Computed values

* Be2PdBr6 (space group C2/m): optB86b-vdW volume 27.1 Å³/atom
* TiWO4 (space group C2/m): DFT (r2SCAN) net magnetization 0.00 μ_B/atom
* magnesium metaborate (MgB2O4) (space group C2/c): the RPA on formation and cohesion (on r²SCAN's orbitals) ΔEf^RPA -2.79 eV per atom, atomisation energy per atom within the random phase approximation (RPA) 5.99 eV per atom
* CaMnO3 (space group Cmcm), (152) surface: DFT (r2SCAN) γ_surf 1.31 J/m^2
* Rb12GaGe4VS18 (space group Cm): r²SCAN+rVV10 volume 30.0 Å³/atom
* TaNbS4 (space group Pmma): r²SCAN+rVV10 bulk modulus B 52 GPa
* MnTi2GeO6 (space group R3): r²SCAN+U density 4.53 g/cc, energy relative to competing phases 142 meV/atom
* BiPd2ZrS6 (space group P2_1/c): r²SCAN+rVV10 calculated minimum direct band gap 0.39 eV
* SrSnGe3 (space group R-3m): r²SCAN+rVV10 modulus of rigidity (G) 32 GPa, elastic modulus 80 GPa
* Nb3V2Te4 (space group Cm): DFT (r2SCAN) density 7.16 g/cc, energy relative to competing phases 62 meV/atom, cohesive energy 4.65 eV per atom, total density of states (TDOS) at EF 0.46 per eV per atom
* RbTlBr4 (space group I4_1/a): r²SCAN+rVV10 E_form -1.08 eV per atom
* Au2TiSi (space group P2_1/m): DFT (r2SCAN) net magnetization 0.00 μ_B/atom
* iron diselenide (FeSe2) (space group I-42d): DFT (r2SCAN) density 4.78 g/cc, energy relative to competing phases 231 meV/atom, cohesive energy 3.33 eV per atom, total density of states (TDOS) at EF 0.71 per eV per atom [observed: FeSe2 (Pnnm): density 7.134 g/cm³ (300 K)]
* Cr2Mn2Ir3Pt (space group Pmm2): DFT (r2SCAN) volume 13.9 Å³/atom
* ZrGe3 (space group Pmma): DFT (r2SCAN) volume 19.3 Å³/atom
* spinel magnesium scandium selenide(1 0 0): r²SCAN+rVV10 (remark: may be polar) γ_surf 0.84 J/m^2